- Dy2Au2Sn (P42/mnm): DFT (r2SCAN) DOS at the Fermi level 0.33 per eV per atom
- monoclinic RbTlSn₂Br₆ (C2/c): r2SCAN+rVV10 mean Bader basin volume V_Bader of Rb 29.1 Å3, mean Bader basin volume V_Bader of Tl 33.1 Å3, mean Bader basin volume V_Bader of Sn 27.6 Å3, mean Bader basin volume V_Bader of Br 39.1 Å3
- orthorhombic Y₂Ni₂Zn (Immm): DFT (r2SCAN) Y-4d N(EF) per eV per Y atom 0.70, Ni-3d N(EF) per eV per Ni atom 0.37, Zn-3d N(EF) per eV per Zn atom 0.010
- orthorhombic SrMgSi₂ (Pnma): DFT (r2SCAN) closest Si–Si contact distance 2.34 angstrom, distance between the nearest magnesium and silicon atoms 2.71 angstrom, distance between the nearest strontium and silicon atoms 3.10 angstrom
- hexagonal ScZrAu₂Ga₂ (P6̄m2): DFT (r2SCAN) N(EF) with SOC 0.60 per eV per atom
- tetragonal Rb₂CaMgSb₂ (P4̄m2): r2SCAN+rVV10 energy separation between the two highest valence bands 0.00 eV
- monoclinic manganese metavanadate: r2SCAN+U shifted to the HSE06 gap refractive index in the long-wavelength limit 2.45, clamped-ion dielectric permittivity ε(∞) 6.02, real part of the complex refractive index at 589 nm 2.69, optical anisotropy Δn in the long-wavelength limit 0.287, birefringence at 589 nm 0.398, photon energy hν at the 1 per micron onset of direct absorption 2.36 eV
- C11H13N3O9Zn (P-1): r2SCAN+rVV10 me* at 7° from a 3.5 m₀, electron effective mass at 8° from c* 13 m₀
- hexagonal K₃Nb₈O₂₁ (P6₃/mcm): DFT (r2SCAN) unscreened intraband plasma energy 1.47 eV, lowest bare plasma energy over all polarisations 1.32 eV, lowest plasmon energy 0.79 eV, optical transparency window width ΔE above the plasmon 2.97 eV, solar absorptivity of the opaque material 85 %, visible light transmittance of a 10 nm film 92 %
- BaIr2As2 (C2/c): DFT (r2SCAN) reflectance (λ = 450 nm) 41 %, reflectance (λ = 550 nm) 41 %, reflectance (λ = 633 nm) 45 %, reflectance (λ = 650 nm) 46 %
- rhombohedral Mo₂Sb₂O₁₁ (R3̄m): DFT (r2SCAN) r2SCAN band gap before spin-orbit correction 2.81 eV
- orthorhombic Ca₃Rh₂Ge₂ (Pbcm): DFT (r2SCAN) V/N 21.5 Å³ per atom
- monoclinic CaInSn₂Te₄ (P2/m): r2SCAN+rVV10 N(EF) with SOC 0.32 per eV per atom
- TlCuPaS4 (P21/m): DFT (r2SCAN) spectral extent of optical hyperbolicity 0.54 eV, average interband dielectric loss factor ε″ over the 800–2500 nm band 2.5
- monoclinic MnNpBr₅ (C2/c): r2SCAN+U+rVV10 shifted to the HSE06 gap principal refractive index at 589 nm (9° from a) 1.80, index of refraction for b-polarized light (589 nm) 1.82, refractive index at 589 nm nearly normal to the ab plane 1.87
- monoclinic Au₃In₂Sn₂ (C2/m), Sn-119 Mossbauer data: DFT (r2SCAN) isomer shift at Sn nuclei (CaSnO₃ or SnO₂ standard) 2.40 mm/s, quadrupole splitting ΔEQ of Sn -0.92 mm/s, electric field gradient (EFG) Vzz at tin nuclei 11.1 ×10²¹ V/m², EFG asymmetry parameter η at the Sn site 0.09